Calculations on a free-standing 2D crystal of monoclinic VSnSe<sub>4</sub> [P2/m, monoclinic] (2 layers thick) with vdW-DF-cx yield a density of states within about 0.2 eV of the Fermi level of 0.495 states/eV per atom, a spin polarisation near the Fermi level of 45.39 % and a largest spin moment on one atom of 0.891 μB.

Calculations on hexagonal AgCl [P6<sub>3</sub>mc, hexagonal] with HSE06@PBE yield a calculated smallest direct gap of 2.618 eV. In experiments on AgCl (Fm-3m), the smallest direct gap is 5.15 eV.

With GGA-PBEsol, we obtain for the (110) face of thortveitite-type Mg<sub>2</sub>As<sub>2</sub>O<sub>7</sub> [C2/m, monoclinic] (15.3 Å thick film) a mean distance to the nearest neighbour of 1.762 Å, a distance between the film's outermost nuclei of 14.64 Å and a shortest distance between two atoms of 1.687 Å.

Calculations on the (010) face of monoclinic Sn<sub>2</sub>Ge<sub>2</sub>SeTe<sub>3</sub> [Cm, monoclinic] (8.6 Å thick film) with RPBE yield a calculated band gap of 0.7 eV.